Relaxed structures from a DFT study of the aqueous cleavage of the Ga-N bond of GaF2(H2O)-NHGa(OH)2(H2O) (a cluster model of GaN) by F⁻; 3 further explicit waters

They can include metastable forms and fragments. Learned potentials proposed many of the starting structures.

The reactants' complex (3 F, 2 Ga, 13 H, 1 N and 7 O atoms, charge -1, singlet), relaxed in B3LYP-D4 in a continuum of water:
26
pbc="F F F"
O -1.397 -2.501 -2.298
Ga -0.609 -1.436 -1.01
O -1.62 -1.198 0.539
O 1.031 -2.168 -0.541
N -0.379 0.418 -1.697
Ga 1.3 1.318 -1.401
O 1.712 1.483 0.43
F 2.672 0.438 -2.188
F 1.279 3.012 -2.047
F -0.085 2.268 1.819
O 2.094 -0.828 1.53
O -2.275 1.521 0.446
O -0.315 -0.27 2.77
H -2.225 -2.116 -2.62
H -2.262 -1.911 0.678
H -0.822 -0.658 2.015
H 1.636 -2.22 -1.296
H -0.584 0.421 -2.703
H 0.915 1.872 1.039
H -1.115 0.986 -1.248
H 1.761 -1.384 0.772
H 1.958 0.588 0.857
H -1.502 1.861 0.955
H -2.208 0.546 0.551
H 1.299 -0.728 2.108
H -0.259 0.686 2.54

The products' complex (3 F, 2 Ga, 13 H, 1 N and 7 O atoms, charge -1, singlet), relaxed in B3LYP-D4 in a continuum of water:
26
pbc="F F F"
O -0.751 -0.13 -1.864
Ga -0.569 -1.425 -0.563
O -2.258 -2.178 -0.419
O 0.846 -2.605 -0.775
N -0.143 -0.604 1.212
Ga 1.953 2.162 -0.31
O 0.477 2.193 0.774
F 3.237 1.022 0.306
F 2.753 3.766 -0.565
F 1.48 1.521 -1.948
O -3.569 -0.052 0.861
O 3.028 -1.736 0.649
O -1.996 1.881 -0.472
H 0.076 0.375 -1.985
H -2.25 -2.989 0.11
H 0.981 -2.861 -1.699
H -1.196 2.121 0.045
H 0.682 -1.043 1.633
H 0.618 2.704 1.586
H 0.056 0.412 1.128
H -3.044 0.679 0.464
H -3.188 -0.859 0.444
H 3.069 -0.771 0.505
H -0.922 -0.712 1.867
H -1.645 1.177 -1.074
H 2.276 -2.047 0.09

An intermediate (3 F, 2 Ga, 13 H, 1 N and 7 O atoms, charge -1, singlet), relaxed in B3LYP-D4 in a continuum of water:
26
pbc="F F F"
O -2.284 1.386 -0.89
Ga -1.055 1.262 0.483
O -1.229 2.355 1.951
O -1.213 -0.544 1.163
N 0.706 1.55 -0.286
Ga 1.932 0.034 -0.705
O 1.659 -1.819 -0.585
F 1.236 0.015 -2.515
F 3.6 0.589 -1.279
F 2.523 0.083 1.171
O -1.382 -0.411 -2.767
O 0.786 -0.966 2.785
O -0.961 -2.256 -0.743
H -3.189 1.21 -0.593
H -2.078 2.226 2.398
H 1.215 2.174 0.349
H -0.483 -0.752 1.834
H 0.576 2.077 -1.155
H -1.165 -1.259 0.428
H 1.945 -2.128 0.287
H -1.772 0.258 -2.153
H -0.412 -0.224 -2.737
H 0.719 -0.417 3.581
H 1.5 -0.546 2.229
H -1.213 -1.704 -1.523
H 0.038 -2.19 -0.726

An intermediate (3 F, 2 Ga, 13 H, 1 N and 7 O atoms, charge -1, singlet), relaxed in B3LYP-D4 in a continuum of water:
26
pbc="F F F"
O -1.538 1.25 -0.883
Ga 0.224 1.653 -0.404
O 0.696 3.317 -1.043
O 0.453 1.489 1.461
N 1.141 0.09 -1.116
Ga 0.735 -1.759 -0.342
O 1.481 -0.954 1.488
F 2.467 -2.373 -0.801
F 0.368 -3.306 0.666
F -0.095 -2.367 -1.951
O -1.44 0.01 2.72
O -1.618 -0.44 -3.113
O -1.207 -1.152 0.263
H -2.208 1.875 -0.573
H 1.575 3.583 -0.734
H 2.154 0.211 -1.029
H 0.866 2.261 1.874
H 0.965 0.032 -2.123
H 1.14 -1.461 2.241
H 1.172 -0.011 1.622
H -0.766 0.653 2.381
H -1.025 -0.409 3.488
H -1.658 0.224 -2.391
H -1.085 -1.171 -2.727
H -1.278 -0.917 1.223
H -1.519 -0.327 -0.197

The products' complex (3 F, 2 Ga, 13 H, 1 N and 7 O atoms, charge -1, singlet), relaxed in B3LYP-D4 in a continuum of water:
26
pbc="F F F"
O 0.648 0.123 -2.286
Ga -1.143 0.162 -1.751
O -2.378 -0.249 -3.058
O -2.369 1.299 1.795
N -1.2 -1.382 -0.501
Ga 1.264 0.971 1.442
O 0.518 -0.743 1.649
F 0.813 2.393 0.332
F 0.163 1.682 2.829
F 2.865 1.28 2.286
O 2.313 -2.439 0.616
O -1.562 1.713 -0.838
O 2.247 0.221 -0.223
H 0.852 0.81 -2.938
H -2.595 0.522 -3.602
H -1.506 1.444 2.237
H 1.648 0.221 -1.04
H -0.58 -1.196 0.32
H 1.572 -1.991 1.101
H -2.146 -1.551 -0.147
H 0.005 -0.794 2.468
H 1.88 -3.019 -0.028
H -0.732 2.095 -0.482
H -0.883 -2.249 -0.945
H 2.465 -0.729 -0.073
H -2.16 1.405 0.837

The reactants' complex (3 F, 2 Ga, 13 H, 1 N and 7 O atoms, charge -1, singlet), relaxed in B3LYP-D4 in a continuum of water:
26
pbc="F F F"
O -2.064 -1.666 -0.493
Ga -2.051 0.011 -1.334
O -3.302 0.225 -2.676
O -2.131 1.262 0.057
N -0.255 0.261 -2.059
Ga 1.325 0.093 -0.796
O 0.416 -1.364 0.362
F 2.182 -1.288 -1.75
F 2.359 1.447 -1.619
F 1.752 1.217 2.624
O 0.459 1.545 0.412
O 2.798 -0.01 0.686
O 0.219 -0.827 2.986
H -2.221 -2.392 -1.115
H 2.499 0.479 1.524
H 0.667 -1.495 3.526
H -2.695 0.97 0.788
H -0.105 -0.405 -2.823
H -0.512 -1.602 0.064
H -0.186 1.186 -2.493
H -0.541 1.472 0.448
H 0.345 -1.173 1.339
H -4.206 0.116 -2.345
H 3.592 0.452 0.373
H 0.825 1.524 1.339
H 0.83 -0.037 2.976

A reactant or product on its own (2 F, 2 Ga, 7 H, 1 N and 4 O atoms, singlet), relaxed in B3LYP-D4 in a continuum of water:
16
pbc="F F F"
O 2.055 1.283 -0.583
Ga 1.309 -0.21 0.163
O 2.299 -1.629 0.749
O 0.281 0.423 1.727
N -0.106 -0.817 -1.055
Ga -1.832 0.097 -0.979
O -2.027 0.752 0.743
F -1.88 1.411 -2.228
F -3.159 -1.073 -1.387
H 2.783 1.637 -0.051
H 3.164 -1.355 1.088
H -0.265 -1.819 -0.893
H 0.265 -0.198 2.475
H 0.25 -0.75 -2.016
H -2.44 1.628 0.788
H -0.698 0.621 1.458
